First-principles data

[optB88-vdW//rev-vdW-DF2] Pt(111) with adsorbed cyclo-C(CH)CCHCHCH (remark: the same calculation in rev-vdW-DF2 missed its lab check): formation energy (against CH4(g) and H2(g)) = 6.65 eV
[DD-PBE0 on r2SCAN geometries] an extra Ir atom in amorphous Al2O3, charge +1, mean over cells (remark: not checked against measurements; a learned potential made the glass; a lower path may be missing; a saddle is unconfirmed): barrier to migrate 10 Å from its lowest site = 3.37 eV
[r2SCAN ΔSCF on HSE06 geometries] a-HfO2/a-Al2O3 stack, Al atom (bonded to 3 O at 1.81 to 1.84 Å and 1 Hf at 2.90 Å; 1.6 Å from the defect's centre; 1.2 Å into the amorphous Al2O3 from the interface) at an O vacancy (charge 0; 0.5 Å into the amorphous Al2O3 from the interface) in a stack (remark: atoms' shifts narrowly missed their lab check; one small model of the interface; the frozen core made Al's shifts 12% off in test molecules): core-level Al 2p binding-energy shift (relative to the mean line inside the amorphous Al2O3 without the defect) = -1.47 eV
[rev-vdW-DF2] the reaction Si2H6* + I* → SiH3SiH2* + HI* on Cu(111) (remark: not checked against measurements; an adsorbate has partly split): reaction energy (each species adsorbed separately) = 1.46 eV
[LC-ωPBE-D3(BJ)/SMD//B3LYP-D4] hydrolytic Si–N scission mediated by aqueous H2SO4 in a Si(NHSiH3)2(OH)-NHSiH3 cluster representing silicon nitride, 3 additional explicit water molecules, 1 M preassociated etchant, associative pathway (remark: this method missed its lab check): Gibbs energy of the third intermediate relative to the separated reactants (adduct, 25 °C) = -4.4 kJ/mol, Gibbs energy of the fourth transition state relative to the separated reactants (Si-N breaks, 25 °C) = 10.1 kJ/mol, Gibbs energy of the product complex relative to the separated reactants (25 °C) = -39.8 kJ/mol
[ωB97M-V//ωB97X-D3(BJ)] gaseous InH(OMe)2, name: hydridodimethoxoindium: change in the cation's energy on relaxing from the neutral's geometry (the cation is rearranged) = -1.37 eV
[ωB97M-V/C-PCM//B3LYP-D4] the aqueous oxidation of the In-P bond of InCl2(H2O)-PH2 (a cluster model of InP) by H2O2, 3 further explicit waters, etchant at 1 mol/L, multistep oxidation (remark: this method missed its lab check; the change with temperature is unreliable; probably too high, as this functional overestimates saddles with a long O-O bond; the metal has fewer neighbors than in many solids, so may react far more easily than its film; the metal may hold too few waters; ωB97M-V's barriers on metals are below measured ones): log10 of the Eyring rate per bond in s⁻¹ (80 °C, 1 mol/L of etchant) = -2.7
[ωB97M-V//ωB97X-D3(BJ)] gas-phase dissociation MnMe(CO)2 → MnMe(CO) + CO (remark: not checked against measurements; a structure keeps a stray imaginary mode): bond dissociation energy at 0 K = 0.54 eV
[rev-vdW-DF2//r2SCAN+rVV10] AlMe2Cl adsorbed on hydroxylated β-Ga2O3(010), with 5.8 terminal OH and 5.8 bridging OH per nm², molecular adsorbate, areal density 0.73 nm⁻² (remark: not checked against measurements; counts from the monomer, though the vapour can be largely dimers): adsorption energy (negative if bound) = -1.76 eV
[PBEsol] wurtzite Al0.67Sc0.33N with substitutional Hf (4.17% of cations) and substitutional C (4.17% of anions), zero stress, single Al30Sc16Hf2C2N46 SQS, monodomain state (remark: not checked against measurements): piezoelectric constant e33 = 3.10 C/m², piezoelectric constant e31 = -0.80 C/m², piezoelectric constant e15 = -0.20 C/m², piezoelectric constant e31,f of a clamped film = -3.24 C/m²
[r2SCAN ΔSCF on r2SCAN+rVV10 geometries] bare (110) face of GaAs, C atom (bonded to O and 2 C; one of 2 alike) of intact adsorbed acetylacetone (enol), surface coverage 0.74 nm⁻² (remark: not checked against measurements): initial-state part of the C 1s shift (relative to C bonded to O and 2 C in gaseous Hacac, 1.25, 1.43 and 1.50 Å from its heavy neighbours) = 1.74 eV
[ωB97X-D3(BJ)] gaseous ZnEt(NHMe), name: ethyl(methylamido)zinc: zero-point energy = 3.219 eV
[PBEsol on r2SCAN+rVV10 geometries] slab model of the orthorhombic Pca21 ZrO2 (011) surface (free-standing, 8 cation layers), polar axis along c, 2 H2O adsorbed on each surface per 38 Å² cell (remark: not checked against measurements): energy of the crystal that it was cut from relative to the bulk monoclinic (P21/c) phase = 52.3 meV per cation
[HISS] O-site N in amorphous In-Ga mixed oxide ([In]:[Ga] = 1:1), O site, pre-defect bonds to Ga of 1.85/1.88/2.04 Å, E_F = E_C, vs. ½N2 and ½O2 (remark: a learned potential made the glass; not checked against measurements, and a related check on crystals missed; a single hole may be bound too weakly; one site in one model): formation energy (charge 0) = 4.72 eV
[B2GP-PLYP-D3(BJ)//ωB97X-D3(BJ)] gas-phase dissociative electron attachment e⁻ + Ir(hfac)(C2H4) → Ir(C2H4) + hfac⁻, hfac: hexafluoroacetylacetonato (remark: not checked against measurements): thermochemical threshold energy at 0 K = -0.05 eV
[LDA] wurtzite GaN doped with 16.7% Sc on the cation sites, (0001) monodomain film, in-plane biaxial strain +1%, a single quasi-random Ga40Sc8N48 configuration (remark: not checked against measurements): piezoelectric constant e33 = 1.49 C/m², piezoelectric constant e31 = -0.45 C/m², piezoelectric constant e15 = -0.25 C/m², piezoelectric constant e31,f of a clamped film = -1.04 C/m²
[RPBE] indium(III) phosphide (InP) in F-43m, biaxial tension, ε_xx = ε_yy, σ_zz = 0, z ⊥ (111): mean in-plane true stress (at 12% biaxial strain) = 8.42 GPa, mean in-plane true stress (at 14% biaxial strain) = 8.87 GPa, mean in-plane true stress (at 16% biaxial strain) = 9.14 GPa, mean in-plane true stress (at 18% biaxial strain) = 9.27 GPa, mean in-plane true stress (at 20% biaxial strain) = 9.26 GPa, mean in-plane true stress (at 22% biaxial strain) = 9.16 GPa
[r2SCAN] ML SnSe (structure type: SnS), in a form with no polar shift, on its own relaxed lattice (remark: not checked against measurements): energy relative to the polar form = 49.07 meV per 4-atom cell
[rev-vdW-DF2] Ru_2 on H-terminated Ge(100)-(2×1), one H per dimer atom, putative global minimum, including any reaction with the surface (remark: the same calculation in r2SCAN+rVV10 missed its lab check; may include a change of the surface itself; it reacts with the surface, and a lower structure may well be missing): binding energy per atom against isolated adatoms (positive if bound) = 0.27 eV, energy per atom relative to the bulk metal = 1.92 eV, binding energy per atom against free atoms (positive if bound) = 5.24 eV
[r2SCAN] indium gallium zinc oxide (InGaZnO4) in P2/m, Ga self-interstitial (Ga_i), Ga/Zn row ordering, q = +3 (remark: such values missed their lab check, which had only other elements; metastable, as the same atoms form a lower defect): initial-state In 3d binding-energy shift from the perfect crystal (one atom 4.0 Å from the defect's centre) = 0.99 eV
[r2SCAN with HSE06 band edges] ScAl7N8 in Cm, Cl in an interstitial position (Cl_i), ordered alloy, at the chemical-potential limit that minimizes the defect formation energy, μ_Cl = -2.15 eV referenced to the element (remark: a lower state may be missing; not converged with the cell's size; the host itself is unstable; the chemical potentials are unsure; an unsure finite-size correction; not checked against measurements): formation energy with Fermi level at valence band top (charge +5) = 2.62 eV, formation energy with Fermi level at valence band top (charge +4) = 2.46 eV
[rev-vdW-DF2] reaction 2 AlH3(N(CH3)3)(g) + 2 MoOCl4(g) → Mo(s) + MoO2Cl2(g) + 2 AlCl3(g) + 2 N(CH3)3(g) + 3 H2(g) (remark: this method missed its lab check, putting depositions too far uphill): electronic reaction energy = -4.88 eV, reaction free energy with each gas at 1 bar (200 °C) = -7.55 eV, reaction free energy with each gas at 1 bar (300 °C) = -8.07 eV, reaction free energy with each gas at 1 bar (400 °C) = -8.58 eV
[rev-vdW-DF2] niobium disilicide (NbSi2) in P6422, (10-11) surface plane, outer planes as cut: Nb/NbSi/Si/Si at depths of 0.0/0.6/1.1/1.7 Å (remark: not checked against measurements): work function = 3.73 eV; vs lab value: NbSi2 (P6222): work function 4.18 eV (298 K)
[PBEsol ΔSCF on r2SCAN+rVV10 geometries] Si(100)-p(2×2) (clean, buckled dimers), O atom (bonded to H and C, and to Si of the surface) of intact adsorbed EtOH, surface coverage 0.85 nm⁻²: core-level O 1s binding energy (from the vacuum level of the adsorbate-free surface, calibrated to one measured line) = 539.78 eV
[PBEsol] Sr-Ti co-doped wurtzite AlN with 25% Sr and 25% Ti on the cation sites, zero stress, single Al24Sr12Ti12N48 SQS, monodomain state (remark: the same calculation in r2SCAN+rVV10 missed its lab check): piezoelectric constant d33 = 15.2 pm/V, piezoelectric constant d31 = -5.3 pm/V, piezoelectric constant d15 = -4.6 pm/V, piezoelectric constant d33,f of a clamped film (along c) = 9.55 pm/V
[r2SCAN+rVV10//rev-vdW-DF2] reaction Cu(dmap)* → Cu(CH3N(CH3)CH2C(CH3)O)* + H* on Al-terminated θ-CuAl2(001), dmap: 1-dimethylamino-2-propoxide (remark: the same calculation in rev-vdW-DF2 missed its lab check; the barrier may be too low, as DFT didn't follow the whole path): activation barrier from the adsorbed reactant = 1.90 eV
[harmonic transition-state theory on r2SCAN+rVV10//rev-vdW-DF2] reaction Rh(C2H4)2(Cp)* → Rh(cyclo[CCHCHCHCH])(C2H4)2* + H* on Rh(111) precovered with 1.9 (Cp) per nm², supercell area of 1.57 nm² (remark: the same calculation in rev-vdW-DF2 missed its lab check on clean surfaces' barriers; the slab's lower magnetic state isn't used; may be too fast, as any rise to the separated fragments isn't counted): log10 of the forward rate constant in s⁻¹ (200 °C) = 10.0, log10 of the forward rate constant in s⁻¹ (300 °C) = 10.5, log10 of the forward rate constant in s⁻¹ (400 °C) = 10.9
[optB88-vdW//rev-vdW-DF2] SiClF(ads) → SiF(ads) + Cl(ads) on Si-terminated tetragonal MoSi2(112) (remark: the same calculation in rev-vdW-DF2 missed its lab check): activation barrier from the adsorbed reactant = 0.34 eV
[transition-state theory on r2SCAN+rVV10] amorphous Si3N4 with 4.3 NH2 and 4.3 NH per nm², reaction C5HF6O2* + H* → Hhfac at a full inhibitor layer of hexafluoroacetylacetone (enol) (bound by Hhfac + NH2* → C5HO2F6* + NH3; 1.7 per nm²), 1.16 nm² cell (remark: this method missed its lab check on layers' densities and losses; its edge-sharing tetrahedra may be unusually reactive; one patch of a glass that a learned potential made; the slab has a lower form): log10 of the rate constant of desorption of the gaseous product in s⁻¹ (250 °C) = 10.6
[scalar-relativistic PBE0] isolated neutral Pd–Te atom pair, lowest electronic state found, unrestricted calculation (remark: unlike r2SCAN's): net number of unpaired spins (0.5 Å apart) = 2
[RPBE at r2SCAN's lattice] baddeleyite-type hafnium dioxide, N–N complex (N_O–N_O), charge +4, at a 3-fold site of O, C1 symmetry, local vibrational mode: the only one, mainly a stretch of N-N (remark: its lab check passed, but had no case like this): harmonic wavenumber = 2138 cm-1
[r2SCAN+rVV10] Sn(iPr)(NMe2)3 adsorbed on hydroxylated α-Al2O3(0001), with 15.3 bridging OH per nm², coverage 0.73 per nm², intact (remark: not checked against measurements): adsorption energy (negative if bound) = -1.12 eV